Simulation summary

Mo-doped Σ9 (221)[11̄0] symmetric tilt grain boundary of fcc Rh, A = 0.87 nm² per solute by r2SCAN meta-GGA (remark: only its sign was checked against measurements; the host has moments that may be an artifact) => Δ(2γ_int) per solute atom in the Rice-Wang model, solute at its most stable site on either fracture surface (negative = embrittling) -0.19 eV, solute-induced change in work of separation, with the solute at its most stable site on either fracture surface -0.04 J/m²
the reaction CHCC* → CCC* + H* on Co/Si-terminated CoSi2(110) by harmonic transition-state theory on RPBE//rev-vdW-DF2 => decadic logarithm of the forward rate coefficient in s⁻¹ at 200 °C -1.4, decadic logarithm of the forward rate coefficient in s⁻¹ at 300 °C 1.2, decadic logarithm of the forward rate coefficient in s⁻¹ at 400 °C 3.1, log₁₀(k_−1/s⁻¹), reverse step, per site with θ = 1 for each reacting adsorbate, T = 300 °C 8.3
surface step Al(CH₃)₃F* → Al(CH₃)₂F* + CH₃* on Al-terminated ZrAl₃(110) with the D0₂₃ structure by rev-vdW-DF2 (remark: this method puts whole depositions too far uphill) => reaction energy relative to isolated adsorbed species, without coadsorbate interactions -0.50 eV
ferroelectric orthorhombic HfO₂, pair made of H at an interstitial site and Ti replacing Hf, charge -2, spin 1/2, about C1 symmetry, nucleus: H with 3 Hf at 1.95 to 2.54 Å and 2 O at 2.12 to 2.14 Å, part of the defect, 2.62 Å from the atom with the most spin by HSE06 hybrid DFT (remark: the electron may be partly the host's own) => isotropic ¹H HFCC a_iso -1.09 MHz, ¹H dipolar hyperfine coupling T (A∥ = a_iso + 2T) 4.85 MHz, local spin population from Voronoi analysis 0.008 electrons